Simulation summary

Formula  Symmetry  System  Method  Work function Φ [eV]
monoclinic Mo2V2C3(201) surface  C2/m  -  r2SCAN  4.01
monoclinic SnLa2Te(24-1) surface  C2/c  -  r2SCAN+rVV10  3.63
Ti3Nb2Ge3  P63/mcm  (10-12) surface  r2SCAN  4.25
Hf2NiAs  P21/m  (111) surface, no spin  r2SCAN  3.90
tetragonal CuPt3Hf2(110) surface  P4mm  -  r2SCAN  4.37
monoclinic Cu2Ca2Si(010) surface  C2/c  -  r2SCAN  3.17
monoclinic Zn3Ni2Y4(012) surface  P2/m  without spin polarization  r2SCAN  3.40
cubic GaFeCo2(110) surface  Fm-3m  -  r2SCAN  4.69
tetragonal Ga6NiCe(112) surface  P4/mmm  -  r2SCAN  4.32
NdTh  R-3m  (10-11) surface  r2SCAN  3.19
hexagonal Ga2FeHf6(10-10) surface  P-62m  -  r2SCAN  3.91
MnCoSi2  P21  (201) surface, no spin  PBEsol  4.86
tetragonal Pd3Mn2(105) surface  I4/mmm  -  r2SCAN  4.60
tetragonal Al3BaSi(110) surface  I4mm  -  r2SCAN  3.40
orthorhombic GaCoMg(001) surface  Cmcm  -  r2SCAN  3.28
HoCd4  Imma  (100) surface  r2SCAN  3.90
monoclinic RuZnO4(101) surface  P2/c  -  r2SCAN  6.38
orthorhombic CoHf5(010) surface  Cmcm  without spin polarization  r2SCAN  3.61
tetragonal AlFe8(301) surface  I4/mmm  -  r2SCAN  4.78
Li3CaGa2  C2/m  (20-1) surface  r2SCAN  2.72
monoclinic Co2Fe13(60-1) surface  C2/m  -  r2SCAN  4.87
Zr2MnFe3  R-3m  (20-25) surface  r2SCAN  3.58
monoclinic BeTa2Si(11-2) surface  P2_1/m  -  r2SCAN  4.68
rhombohedral Al2Ca5(01-12) surface  R-3m  -  r2SCAN  2.53
tetragonal Co5Ti4Mg(110) surface  P4/mmm  -  r2SCAN  4.25
monoclinic V5Ti(111) surface  C2/m  -  r2SCAN  4.09
tetragonal Pt3Rh(213) surface  I4/mmm  -  r2SCAN  5.24
monoclinic GaNi2As(210) surface  P2_1/c  without spin polarization  r2SCAN  4.62
Ce2Rh4Pt2B  I4/mmm  (101) surface  r2SCAN  4.27
Ti5Ga2C3  R-3m  (01-12) surface  r2SCAN  3.89
hexagonal Sc3GeN2(10-10) surface  P6_3/mmc  -  r2SCAN+rVV10  3.01
rock-salt BiY(100) surface  Fm-3m  -  r2SCAN+D4  3.94